Simulation summary

polar orthorhombic HfO2 (space group Pca2_1) with 12.5% of the cations replaced by Sc and 6.25% of the anions replaced by F, no applied stress, Hf28Sc4O60F4 quasirandom supercell (one configuration), homogeneous reversal via polar-spacer layer interchange by LDA (remark: not checked against measurements; another path to the same state is lower) => ferroelectric switching barrier 150.7 meV per formula unit
Mo3Al [Pm-3n], F trapped at a vacancy of Al, F next to 5 Mo, including the vacancy's formation, F taken from HF with release of H2, removed Al referred to the pure element by PBEsol on rescaled r2SCAN geometries (remark: not checked against measurements) => heat of solution without zero-point correction 5.22 eV, energy of dissolution (r2SCAN ZPVE included) 5.17 eV
alpha-quartz SiO2 [P3221], C on Si's site next to Mg on Si's site, charge -1, spin 1/2, about C1 symmetry, nucleus: C with 3 O at 1.21 to 1.32 Å, part of the defect, 2.55 Å from the atom with the most spin by HSE06 => isotropic HFCC for ¹³C -0.18 MHz, ¹³C anisotropic hyperfine parameter b (A∥ = a + 2b) 0.92 MHz, atomic spin population (Voronoi partitioning) -0.001 electrons
parallel bilayer of HfSe2 in AbC CaB stacking, stacking order: bottom → top, anions: uppercase by rev-vdW-DF2 (remark: not checked against measurements; sensitive to the choice of valence shells) => ΔE relative to AbC AbC stacking 87.14 meV per unit cell, interlayer separation measured between the facing planes of atoms 3.626 Å
HF2⁻-induced splitting of In(OH)2(H2O)-AsH2 (InAs model cluster) at its In–As bond under aqueous conditions, 3 additional explicit H₂O, etchant at 1 mol L⁻¹, path starting with binding of the new group at the metal center by r2SCAN-D4/SMD//B3LYP-D4 (remark: this method missed its lab check; includes the metal's uptake of water; the metal may hold too few waters) => Gibbs free energy of the third intermediate (bond intact, new non-water ligand on the metal) relative to the separated reactants at 25 °C 6.9 kJ mol⁻¹, relative Gibbs energy of TS4 (In-As bond breaking, 25 °C, separated reactants set to zero) 22.0 kJ mol⁻¹, ΔG(separated reactants → product complex) at 25 °C 8.8 kJ mol⁻¹
the gas-phase reaction IrCp(CO)(py) → IrCp(CO) + pyridine, py: pyridine by CCSD(T)//PBE0-D3(BJ) (remark: not checked against measurements; a ground state's spin is unsure) => bond dissociation enthalpy (BDE) at 298 K 187.4 kJ mol⁻¹
3C-SiC (space group F-43m) doped with 1.5×10²¹ cm⁻³ Ga occupying 3.12% of the Si sites, neutral dopants arranged periodically, fixed undoped r2SCAN cell, without spin-orbit interaction by TASK on r2SCAN geometries (remark: not checked against measurements) => doped-to-undoped band velocity ratio at the Fermi surface, corrected for supercell band folding 0.96, unfolded-band spectral weight at kF 80 %, Ga-projected weight of the band at EF 5.5 %, host band weight on the substitution site before doping (at the Fermi surface) 0.8 %
beta-Si3N4 [P63/m], Al on Si's site next to C on N's site, charge +1, spin 1/2, on the N site with 3 Si at a mean 1.73 Å, about C1 symmetry, nucleus: Si with 4 N at 1.70 to 1.90 Å, 2.72 Å from the atom with the most spin by DD-PBE0 on HSE06 geometries => atomic spin population (Voronoi partitioning) 0.009 electrons